{"compound": "RuPdGaAl intermetallic", "space_group": "F-43m, No. 216", "method": "GGA-PBEsol", "remark": "without LO-TO splitting", "ω_max(Γ) [cm⁻¹]": 291}
{"compound": "CuHg2GaTe3S", "space_group": "Cm, No. 8", "method": "N12", "remark": "without LO-TO splitting", "ω_max(Γ) [cm⁻¹]": 290}